Calculated properties

formula, symmetry, system, functional, remark, result
NaInSe2, R-3m, -, HSE06+SOC, -, undoped Seebeck coefficient at 900 K in the density-of-states scattering model -982 μV/K
MnSb2F12, "P-1, #2", -, r2SCAN+U+rVV10, -, √⟨u_a²⟩ of F at 298 K 0.145 Å; square root of the b-axis mean-square displacement of F at 298 K 0.144 Å; 298 K rms displacement ⟨u_c²⟩^(1/2) of fluorine atoms 0.146 Å
Fe3Ga4, C2/m, -, r2SCAN, without LO-TO splitting, highest optical phonon frequency at Γ 293 1/cm
CsCu2ICl2, "P21/m, #11", -, r2SCAN+rVV10 and r2SCAN, -, frequency of the strongest IR mode 228 1/cm; intensity of the strongest infrared line 84.4 km/mol; total integrated IR intensity 382 km/mol; maximum polar LO phonon wavenumber 245 1/cm
KTh2(PO4)3, "C2/c, #15", -, r2SCAN, has imaginary modes, largest imaginary phonon frequency -36 1/cm; highest phonon frequency ω_max 1193 1/cm; highest LO phonon frequency at Γ 1193 1/cm
Pb2OF2, "P42/nmc, #137", holes, HSE06+SOC, -, maximum PF/τ at 300 K 15 ×10¹⁰ W/(m K² s); maximum PF/τ at 600 K 22 ×10¹⁰ W/(m K² s); maximum PF/τ at 900 K 23 ×10¹⁰ W/(m K² s)
Cu2HgSnTe2S2, "C2, #5", -, r2SCAN+SOC, "The undoped crystal's own electrons and holes change the coefficient by 10 μV/K or more up to 10¹⁹ per cm³ at 300 K, up to 10²⁰ at 600 K and up to 10²⁰ at 900 K, and the second set's often at heavier doping and lower temperature too. Those values, of which some even have their sign reversed, hang on the gap, and on giving electrons and holes the same relaxation time. r2SCAN usually makes a gap too narrow. HSE06 gives these bands a gap of 0.51 eV", relaxation-time-normalized electrical conductivity of the undoped crystal along its most conductive axis at 300 K 0.44 ×10¹⁸ per Ω m s; relaxation-time-normalized electrical conductivity of the undoped crystal along its most conductive axis at 600 K 1.7 ×10¹⁸ per Ω m s; relaxation-time-normalized electrical conductivity of the undoped crystal along its most conductive axis at 900 K 4.2 ×10¹⁸ per Ω m s; second-largest principal value of intrinsic σ/τ at 300 K 0.42 ×10¹⁸ per Ω m s; second-largest principal value of intrinsic σ/τ at 600 K 1.6 ×10¹⁸ per Ω m s; second-largest principal value of intrinsic σ/τ at 900 K 4.1 ×10¹⁸ per Ω m s
GdOBr, "P4/nmm, #129", -, r2SCAN+rVV10, -, average frequency weighted by the Gd partial VDOS 135 1/cm; average frequency weighted by the O partial VDOS 437 1/cm; average frequency weighted by the Br partial VDOS 102 1/cm